AlIn$_{4}$P$_{4}$Sb in I$\bar{4}$m2, (100) face, 8.4 Å thick layer
functional: HSEsol+SOC
remark: doubtful: this k-mesh is coarse for a metal
ionization potential (IP): 5.00 eV

Ag$_{6}$Pd$_{2}$Pt in C2/m, (100) face, 12.7 Å thick layer
functional: GGA-PBEsol
E$_{vac}$ − E$_{F}$: 4.46 eV

MoN$_{3}$Zr$_{2}$ in C2/m
functional: r²SCAN
average volume per atom: 11.3 Å³ per atom

AgAuPt$_{2}$Sc$_{4}$ in R$\bar{3}$m, (11$\bar{2}$0) face, 9.3 Å thick layer
functional: HSE
near-Fermi-level density of states (DOS, window half-width ≈ 0.2 eV): 0.639 states/eV per atom

Al$_{4}$Ga$_{2}$N$_{5}$P in C2
functional: rMS-RPBEl
remark: doubtful: it includes the strain energy of another functional's geometry
Al$_{2}$GaP$_{3}$–Al$_{2}$GaN$_{3}$ mixing energy (Immm endmembers as reference): 216.6 meV/atom

Cu2HPS4 in P1
functional: WC
remark: doubtful: it includes the strain energy of another functional's geometry
ΔH$_{f}$: -0.26 eV/atom

UCo2Ge2 in Cmmm
functional: GGA-PBEsol
a-axis length: 5.643 Å
length of lattice vector b: 5.644 Å
c: 9.504 Å

Ga$_{2}$Nb$_{2}$Ti in P4/mbm, Ti-site Zr (Zr$_{Ti}$), 1/6 substitution
functional: r²SCAN
substitutional energy: -0.07 eV